zincblende AsGa, Na_Ga defect, charge -2, atom: Ga with 4 As at 2.39 to 2.48 Å, 4.0 Å from the defect / r²SCAN / ground-state partial charge on gallium from Bader analysis 0.66 e / change in Ga Bader charge relative to the perfect crystal -0.01 e
wurtzite GaN, nearest-neighbor As_N–Ga_i pair, charge +1, atom: Ga with 2 N at 1.96 to 1.97 Å, 3 Ga at 2.15 to 2.67 Å and 1 As at 2.43 Å, part of the defect / r²SCAN / ground-state partial charge on gallium from Bader analysis 1.01 e / change in Ga Bader charge relative to the perfect crystal -0.60 e
a-InGaZnO4 (6.9 OH/nm²), surface Ga atom (bonded to 3 O, and to F of the adsorbate; 1.3 Å below the adsorbate-free surface's top heavy atom) beside reacted F2 (split into F (on Ga and Zn) and F (on Ga)), θ = 0.86 nm⁻² / r²SCAN on r²SCAN+rVV10 geometries (remark: one small patch, and a learned potential made the glass; the surface is metastable, as it has a lower form; other products may be lower) / Bader effective charge of gallium in the ground state 1.96 e / q_Bader(Ga) with the core hole (hole charge included) 2.36 e
monoclinic Ga2O3, As_Ga defect, Ga site (6 × O, 1.94–2.07 Å), q = 0 / r²SCAN / Ga Bader charge averaged over 4 atoms located 3.3 Å from the center of the defect 1.91 e / Bader effective charge of an individual O atom at a distance of 3.3 Å from the defect center -1.29 e